{"compound": "Pb4C3Ge", "space_group": "P-4m2, no. 115", "method": "PBEsol", "average volume per atom [Å^3/atom]": 21.5}
{"compound": "ordered Si0.5Ge0.5", "space_group": "Pmma, no. 51", "system": "-1.2% isotropic strain within the (100) plane", "method": "PET-MAD-S 1.6 (machine-learned potential)", "average volume per atom [Å^3/atom]": 21.0}
{"compound": "LiNd2AgAs4", "space_group": "P-4m2, no. 115", "method": "PET-OMat-S (machine-learned potential)", "average volume per atom [Å^3/atom]": 21.5}
{"compound": "Li4AgF5", "space_group": "C2/m, no. 12", "system": "-0.75% isotropic strain within the (001) plane", "method": "PET-MAD-S 1.6+D3(BJ) (machine-learned potential)", "average volume per atom [Å^3/atom]": 9.4}